Simulation summary

When the Mo/o-Hf0.5Zr0.5O2/Mo stack in short circuit ((001)-oriented Pca2_1 film, (110)-oriented metal) (8 cation monolayers, ordered alloy, bcc Mo adapted to the film's in-plane lattice, sharp single-domain model, polarization taken relative to cubic fluorite, top interface with all outermost cations substituted by V and 1/2 additional O per outermost cation, polarization pointing from the top interface toward the bottom) is calculated with r2SCAN+rVV10 (remark: not checked against measurements), the out-of-plane polarization Pz of the film's central structure, evaluated at zero field with cubic fluorite as the reference is 48.2 μC cm⁻², the out-of-plane strain at the film center relative to bulk with the same in-plane lattice parameters is 0.1 % and the avg. out-of-plane polar cation–anion offset (bulk) is 0.29 Å. We ran r2SCAN+rVV10 on the Ru/o-Hf0.5Zr0.5O2/Ru stack in short circuit ((111)-oriented Pca2_1 film, (0001)-oriented metal) (6 cation planes thick, ordered alloy, hcp Ru strained to fit the film, abrupt single-domain model, polarization relative to cubic fluorite, W replacing the metal in the top electrode's first plane, P pointing away from the top interface) (remark: not checked against measurements) and found that its out-of-plane polarization Pz of the film's central structure, evaluated at zero field with cubic fluorite as the reference is 36.9 μC cm⁻², its displacement field D in the middle of the film is 38.4 μC cm⁻², its out-of-plane strain at the film center relative to bulk with the same in-plane lattice parameters is -0.1 % and its avg. out-of-plane polar cation–anion offset (bulk) is 0.17 Å. We ran r2SCAN+rVV10 on a shorted capacitor of polar (Pca21) HfO2 (001) between Mo(110) electrodes (8 cation planes thick, bcc Mo strained to fit the film, abrupt single-domain model, polarization counted from cubic fluorite, with 1/2 O added for each outermost cation at its top interface, polarized away from the top interface) (remark: not checked against measurements) and found that its out-of-plane polarization Pz of the film's central structure, evaluated at zero field with cubic fluorite as the reference is 59.5 μC cm⁻², its displacement field D in the middle of the film is 61.1 μC cm⁻², its out-of-plane strain at the film center relative to bulk with the same in-plane lattice parameters is -0.3 % and its avg. out-of-plane polar cation–anion offset (bulk) is 0.29 Å.